First-principles data

r2SCAN predicts that trigonal In₃AlGa₂P₆ (indium aluminum gallium phosphide) (space group P31m) has a lowest zone-center optical phonon frequency (negative if imaginary) of 68.74 cm^-1.
PET-OMAD-S (machine-learned potential) predicts that ScBN2 (space group P3m1) (at 5 GPa) has an average volume per atom of 9.6 Å3/atom.
r2SCAN predicts that Pt4SiGe (space group P-6m2) (remark: doubtful: it includes the strain energy of another functional's geometry) has an E_form of -0.31 eV per atom.
PBEsol gives CaPbZr2O6 (space group P4/mmm) a crystal density of 6.262 g cm⁻³, an average nearest-neighbor distance of 2.217 Å, an a-axis lattice constant of 4.114 Å, a c of 8.238 Å and an average Zr-site bond length (6 nearest neighbors) of 2.058 Å.
PET-OMAD-S (machine-learned potential) gives LiOsO3 (space group R-3c) an average volume per atom of 9.7 Å3/atom.
PBEsol gives trigonal Pd-Au-Cu compound PdAu₂Cu (space group P3m1) (at 8 GPa) a N(E) within ~0.2 eV of EF of 0.394 states/eV per atom.
PET-OMat-S (machine-learned potential) gives monoclinic Mn-Ir-Co compound Mn₂IrCo (space group C2/m) (remark: not the ground state) a polycrystalline shear modulus in the Voigt-Reuss-Hill approximation of 124.2 GPa, an isotropic Young's modulus in the Voigt–Reuss–Hill (VRH) scheme of 279.1 GPa, a VRH Poisson's ratio of 0.123, a polycrystalline longitudinal sound velocity of 4.758 km s⁻¹, a transverse wave speed cT in a polycrystalline solid of 3.119 km s⁻¹ and a ΘD (elastic) of 447.6 K.
optB88-vdW gives rhombohedral Ti₅Al₂C₃ (titanium aluminum carbide) (space group R3̄m) a N(E) within ~0.2 eV of EF of 0.336 states/eV per atom.
PBEsol gives calcite-type VBO₃ (space group R3̄c) a lowest zone-center optical phonon frequency (negative if imaginary) of 249.6 cm^-1.
HSE06@PBE predicts that hexagonal Li₆ZnS₄ (lithium zinc sulfide) (space group P6₃mc) has a calculated Eg (direct) of 4.055 eV.
SevenNet-0 (machine-learned potential) gives Ga5Al2SbAs6 (space group R3m) a c44 of 20.38 GPa, a VRH Poisson's ratio of 0.311, an empirical-model Hv of 3.600 GPa, a polycrystalline longitudinal sound velocity of 4.303 km s⁻¹, a transverse wave speed cT in a polycrystalline solid of 2.253 km s⁻¹ and a ΘD (elastic) of 258.0 K.
PET-MAD-S 1.6 (machine-learned potential) gives orthorhombic Ge₄SSeTe₂ (space group Pmm2) an average volume per atom of 25.0 Å3/atom.